Simulation summary

r2SCAN run on P substituting for Al at the metastable form of the coincidence interface of RuAl(110) with O-terminated α-quartz SiO2(0001), substituting for Al 2.7 Å from the interface plane, one solute atom per 1.26 nm², matched at 10:6 surface cells, rotated by 0°, SiO2 strained by 1.1% and -1% (remark: not checked against measurements; an idealized interface, with no sites tried inside the SiO2; the partner has distorted; the clean interface may be only metastable; may not be fully relaxed; the host has moments that may be an artifact; the interface was relaxed in a higher electronic state) finished: energy of the segregated solute minus that of the solute on a substitutional site in bulk RuAl = -0.08 eV
r2SCAN run on Si substituting for Ru at the Σ3 (112)[1-10] symmetric tilt grain boundary in CsCl-type RuAl, one solute atom per 0.87 nm² (remark: not checked against measurements; the host has moments that may be an artifact) finished: E_seg at the most stable segregation site, relative to a substitutional site in bulk RuAl (negative if bound) = -0.85 eV
r2SCAN run on Si substituting for Ru at the coincidence interface of RuAl(110) with Ti-terminated TiN(111), one solute atom per 1.64 nm², matched at 13:21 surface cells, rotated by 11.3°, TiN strained by 1.7% and -1.2% (remark: not checked against measurements; an idealized interface, with no sites tried inside the TiN) finished: E_seg at the most stable segregation site, relative to a substitutional site in bulk RuAl (negative if bound) = -0.43 eV
r2SCAN run on P on the Al site at the coincidence interface between RuAl(110) and Si-terminated 3C-SiC(111), substituting on the most compressed Al site, one solute atom per 1.64 nm², matched at 13:20 surface cells, rotated by 16.1°, SiC strained by 0.8% and -1.3% (remark: not checked against measurements; an idealized interface, with no sites tried inside the SiC; the host has moments that may be an artifact) finished: energy of the segregated solute minus that of the solute on a substitutional site in bulk RuAl = 0.02 eV